Computed values

With r²SCAN, we obtain for Al at the coincidence interface of Cu(111) with C-terminated 3C-SiC(-1-1-1) (one solute atom per 0.72 nm², matched at 13:9 surface cells, rotated by 13.9°, SiC strained by -1.4% and -1.4%) (remark: this method missed its lab check; an idealized interface, with no sites tried inside the SiC) a Rice-Wang ΔW_sep per solute, solute retained on the cleaved Cu surface (< 0 embrittling) of 0.12 eV and a W_sep(segregated) − W_sep(clean), solute on the Cu free surface of 0.03 J/m².
Calculations on Ru substituting for Al at the Σ5 (310)[001] symmetric tilt grain boundary in θ-CuAl2 (one solute atom per 0.91 nm²) with r²SCAN (remark: not checked against measurements) yield a Rice-Wang change in cleavage work per impurity atom (negative when embrittling), impurity at its minimum-energy site on either cleaved surface of 0.30 eV, a work of separation with solute minus that without, per area (solute at the most stable site of either fracture surface) of 0.05 J/m² and a FS segregation energy of the solute from a substitutional site in bulk CuAl2, minimum-energy site on either fracture surface (negative = bound) of -0.42 eV.
With RPBE, we obtain for Mg at the Mo(110)/TiN(111) coincidence interface with Ti-terminated TiN (A = 0.98 nm² per solute, coincidence lattice of 14:13 surface meshes, azimuthal rotation 0.8°, TiN strained by 0.2% and -2.7%) (remark: the same calculation in r2SCAN missed its lab check; an idealized interface, with no sites tried inside the TiN) a Rice-Wang ΔW_sep per solute, solute retained on the cleaved Mo surface (< 0 embrittling) of -1.13 eV.
Calculations on P in place of Si at the WSi2(110) (tetragonal) / TiN(111) (Ti-terminated) coincidence interface (A = 0.71 nm² per solute, coincidence lattice of 4:9 surface meshes, azimuthal rotation 0.2°, TiN strained by 1.2% and 0.4%) with GGA-PBEsol (remark: the same calculation in r2SCAN missed its lab check; an idealized interface, with no sites tried inside the TiN; the conductor would break within itself first) yield a Rice-Wang strengthening energy per solute atom (positive = strengthening, negative = embrittling), solute remaining on the TiN surface of -0.13 eV.
Calculations on Al at the coincidence interface of Mo(110) with Ru(0001) (one solute atom per 1.05 nm², matched at 15:16 surface cells, rotated by 24.7°, Ru strained by 3% and 0.9%) with r²SCAN (remark: this method missed its lab check; an idealized interface, with no sites tried inside the Ru) yield a Rice-Wang ΔW_sep per solute, solute retained on the cleaved Ru surface (< 0 embrittling) of 0.15 eV and a W_sep(segregated) − W_sep(clean), solute on the Ru free surface of 0.02 J/m².
With r²SCAN, we obtain for B substituting for Si at the coincidence interface of B20 CoSi(001) with O-terminated α-quartz SiO2(0001) (one solute atom per 1.54 nm², matched at 8:7 surface cells, rotated by 0°, SiO2 strained by 2.9% and 1.8%) (remark: this method missed its lab check; an idealized interface, with no sites tried inside the SiO2; the partner has distorted; the host has moments that may be an artifact; the interface was relaxed in a higher electronic state; the conductor would break within itself first; the fracture surfaces are metastable; the bare oxygen-rich face may have a lower form) a Rice-Wang strengthening energy per solute atom (positive = strengthening, negative = embrittling), solute remaining on the CoSi surface of -0.19 eV and a change in ideal work of separation per unit area on solute segregation, solute remaining on the CoSi surface of -0.02 J/m².
With RPBE, we obtain for C at the Σ17 (410) symmetric tilt grain boundary ([001] tilt axis) in fcc Cu (1 solute atom per 0.79 nm²) (remark: only its sign in r2SCAN was checked against measurements) a Rice-Wang change in cleavage work per impurity atom (negative when embrittling), impurity at its minimum-energy site on either cleaved surface of -0.10 eV.
Calculations on Zn at the (10-12)[1-210] symmetric tilt grain boundary in hcp Ru (one solute atom per 0.69 nm²) with r²SCAN (remark: only its sign was checked against measurements) yield a free-surface minus interface segregation energy per solute atom (Rice-Wang, negative = embrittling), with the solute at its as-cleaved surface site of -0.54 eV and a ΔW_sep per unit area, no solute redistribution after cleavage of -0.13 J/m².